DFT results

At the r2SCAN+rVV10 level, La6RhCl11 (space group C2/m) shows a volume of 27.8 Å³ per atom.

At the r2SCAN level, Lu4Os7Ge6 (space group Im-3m) shows a volume of 16.5 Å³ per atom.

At the r2SCAN level, CaBiPuO6 (space group P-31c) shows a volume of 15.2 Å³ per atom.

According to r2SCAN, Li6Sr3Pb5 (space group Immm) has a volume of 26.0 Å³ per atom.

At the r2SCAN level, ZrFeAl5 (space group P4/mmm) shows a volume of 16.2 Å³ per atom.

According to r2SCAN+rVV10, C12H13CdI2N5 (space group P-1) has a volume of 12.3 Å³ per atom.

At the r2SCAN level, TaGe (space group P213) shows a volume of 16.7 Å³ per atom.

According to r2SCAN+rVV10, Re3IBr8 (space group Cm) has a volume of 30.9 Å³ per atom.

According to r2SCAN, Ta4ZnGe (space group P4/mcc) has a volume of 16.6 Å³ per atom.

According to r2SCAN, Mg2Ir5InSi2 (space group P4/mbm) has a volume of 15.5 Å³ per atom.

At the r2SCAN level, CuIn2S4 (space group I-4) shows a volume of 23.4 Å³ per atom.

At the r2SCAN+rVV10 level, RbNaPH (space group P3m1) shows a volume of 24.4 Å³ per atom.

At the r2SCAN level, TiW2 (space group Fmmm) shows a volume of 16.0 Å³ per atom.

At the r2SCAN level, Ba3Cu11 (space group Immm) shows a volume of 19.3 Å³ per atom.

At the r2SCAN+rVV10 level, C16H11F3O (space group P-1) shows a volume of 9.6 Å³ per atom.

According to r2SCAN, SrAg2VS4 (space group I222) has a volume of 22.2 Å³ per atom.

According to r2SCAN+U, CsNp(AsO4)2 (space group P-3) has a volume of 19.0 Å³ per atom.

At the r2SCAN level, TiPd4Au (space group Cmme) shows a volume of 15.3 Å³ per atom.

At the r2SCAN level, Ca3PtAu (space group P21/c) shows a volume of 26.9 Å³ per atom.

According to r2SCAN, Mg2Au3Sn (space group P4/mmm) has a volume of 18.8 Å³ per atom.

At the r2SCAN level, MgPt4ZnGa2 (space group R-3m) shows a volume of 14.8 Å³ per atom.

At the r2SCAN level, LiTlPdF6 (space group P42nm) shows a volume of 13.4 Å³ per atom.

At the r2SCAN level, PdCu14Zn (space group Amm2) shows a volume of 11.8 Å³ per atom.

According to r2SCAN, YAuIn5 (space group P4/mmm) has a volume of 24.4 Å³ per atom.